We ran DFT-LDA on 1T-tin disulfide ((10-10) biaxial strain, ε = -0.8%) and found that its minimum optical phonon frequency ω_min at the Γ point (imaginary modes negative) is 201.2 cm-1.
When Li2BaTiO4 (I-42m) (uniaxially strained by +1.5% along [001]) is calculated with r2SCAN meta-GGA, the minimum optical phonon frequency ω_min at the Γ point (imaginary modes negative) is 140.2 cm-1, the ⟨ε∞⟩ is 3.477, the mean long-wavelength refractive index is 1.865 and the birefringence (ne − no) is 0.029.
We ran PET-OMat-S (machine-learned potential) on Au2AgZn (P4/mmm) and found that its minimum optical phonon frequency ω_min at the Γ point (imaginary modes negative) is 56.25 cm-1.
We ran r2SCAN meta-GGA on Mg2Si2P3As (C2) and found that its minimum optical phonon frequency ω_min at the Γ point (imaginary modes negative) is 113.8 cm-1, its ⟨ε∞⟩ is 7.965 and its mean long-wavelength refractive index is 2.822.
When SrPd2As2 (I4/mmm) is calculated with PET-OMat-S (machine-learned potential), the minimum optical phonon frequency ω_min at the Γ point (imaginary modes negative) is -32.90 cm-1.
We ran DFT (PBEsol) on BeHgS2 (I-42d) and found that its minimum optical phonon frequency ω_min at the Γ point (imaginary modes negative) is 44.66 cm-1, its ⟨ε∞⟩ is 7.481 and its mean long-wavelength refractive index is 2.735.
We ran DFT (PBEsol) on Zr4CN3 (R-3m) (at 6 gigapascals) and found that its minimum optical phonon frequency ω_min at the Γ point (imaginary modes negative) is 132.5 cm-1.
We ran DFT (PBEsol) on ScRhH6 (R-3m) and found that its minimum optical phonon frequency ω_min at the Γ point (imaginary modes negative) is 40.22 cm-1.
We ran Stillinger-Weber (force field) on Cd3ZnSe3Te (Pm) ((010) biaxial strain, ε = -0.8%) and found that its minimum optical phonon frequency ω_min at the Γ point (imaginary modes negative) is 69.65 cm-1.
We ran r2SCAN meta-GGA on In6GaAs3Sb4 (Cm) and found that its minimum optical phonon frequency ω_min at the Γ point (imaginary modes negative) is 35.79 cm-1.
We ran DFT (PBEsol) on WMo4 (C2/m) and found that its minimum optical phonon frequency ω_min at the Γ point (imaginary modes negative) is 141.9 cm-1.
We ran DFT (PBEsol) on SrBaNI (P-3m1) and found that its minimum optical phonon frequency ω_min at the Γ point (imaginary modes negative) is 32.13 cm-1 and its in-plane (⊥ c) lattice thermal conductivity at room temperature is 1.717 W m⁻¹ K⁻¹.
When K2Li2SeTe (P4mm) (uniaxially strained by -1.2% along [110]) is calculated with HISS, the minimum optical phonon frequency ω_min at the Γ point (imaginary modes negative) is 80.53 cm-1.
We ran r2SCAN meta-GGA on PbGe3 (I-42d) and found that its minimum optical phonon frequency ω_min at the Γ point (imaginary modes negative) is 45.47 cm-1.
When K2Li2TiSe4 (C222) (sheared by +2.25% between the [100] and [001] axes) is calculated with DFT (PBEsol), the minimum optical phonon frequency ω_min at the Γ point (imaginary modes negative) is 29.09 cm-1, the ⟨ε∞⟩ is 4.499 and the mean long-wavelength refractive index is 2.121.
We ran DFT (PBEsol) on CuYIn (P6_3/mmc) and found that its minimum optical phonon frequency ω_min at the Γ point (imaginary modes negative) is 35.91 cm-1.
When Y3Sc2InN6 (C2/m) is calculated with MACE-MPA-0 (machine-learned potential), the minimum optical phonon frequency ω_min at the Γ point (imaginary modes negative) is 80.43 cm-1.
We ran DFT (PBEsol) on defect chalcopyrite cadmium gallium telluride and found that its minimum optical phonon frequency ω_min at the Γ point (imaginary modes negative) is 49.92 cm-1, its κl,avg (300 K) is 2.697 W m⁻¹ K⁻¹, its in-plane (⊥ c) lattice thermal conductivity at room temperature is 2.512 W m⁻¹ K⁻¹, its lattice thermal conductivity in the c direction at room temperature is 3.066 W m⁻¹ K⁻¹ and its average κL at room temperature (isotopically pure) is 2.735 W m⁻¹ K⁻¹.
We ran SevenNet-l3i5 (machine-learned potential) on Ir3Li (P4/mmm) and found that its minimum optical phonon frequency ω_min at the Γ point (imaginary modes negative) is 45.53 cm-1.
We ran DFT-LDA on SrCaAuSb (F-43m) and found that its minimum optical phonon frequency ω_min at the Γ point (imaginary modes negative) is 44.17 cm-1.
When LaIr2B2C (I4/mmm) is calculated with HSE06 hybrid DFT, the minimum optical phonon frequency ω_min at the Γ point (imaginary modes negative) is 103.8 cm-1.
We ran DFT (PBEsol) on Cu2GeS2Se (Imm2) ((001) biaxial strain, ε = -0.5%) and found that its minimum optical phonon frequency ω_min at the Γ point (imaginary modes negative) is 67.66 cm-1.
When NbNi2 (P6/mmm) is calculated with r2SCAN meta-GGA (remark: doubtful), the minimum optical phonon frequency ω_min at the Γ point (imaginary modes negative) is -25.36 cm-1.
We ran PET-MAD-S 1.6 (machine-learned potential) on Ti4CN2 (I-4m2) and found that its minimum optical phonon frequency ω_min at the Γ point (imaginary modes negative) is 232.9 cm-1.
When CdYAl4 (Immm) is calculated with SevenNet-l3i5 (machine-learned potential), the minimum optical phonon frequency ω_min at the Γ point (imaginary modes negative) is 52.02 cm-1.
We ran PET-MAD-S 1.6 (machine-learned potential) on Cs3TaSe2Po2 (Fmm2) and found that its minimum optical phonon frequency ω_min at the Γ point (imaginary modes negative) is 29.51 cm-1.
We ran r2SCAN meta-GGA on RbPtO6Cl (P312) and found that its minimum optical phonon frequency ω_min at the Γ point (imaginary modes negative) is 66.92 cm-1, its ⟨ε∞⟩ is 4.237, its mean long-wavelength refractive index is 2.058 and its birefringence (ne − no) is -0.671.
We ran DFT (PBEsol) on RuAsTe (P2_1/c) and found that its minimum optical phonon frequency ω_min at the Γ point (imaginary modes negative) is 90.38 cm-1.
We ran r2SCAN meta-GGA on Ba2GaO3Cl (P4/nmm) (same cell size and shape as Ba2ScO3Cl) and found that its minimum optical phonon frequency ω_min at the Γ point (imaginary modes negative) is -129.1 cm-1, its ⟨ε∞⟩ is 3.978, its mean long-wavelength refractive index is 1.995 and its birefringence (ne − no) is -0.105.
We ran r2SCAN meta-GGA on Sr2Li2AsPO8 (Amm2) and found that its minimum optical phonon frequency ω_min at the Γ point (imaginary modes negative) is -108.0 cm-1, its ⟨ε∞⟩ is 2.704 and its mean long-wavelength refractive index is 1.644.
When Nb2Ru5Ir (Amm2) is calculated with PET-MAD-S 1.6 (machine-learned potential), the minimum optical phonon frequency ω_min at the Γ point (imaginary modes negative) is 81.82 cm-1.
We ran r2SCAN meta-GGA on HfCoCuSi2 (I-4m2) and found that its minimum optical phonon frequency ω_min at the Γ point (imaginary modes negative) is 122.8 cm-1.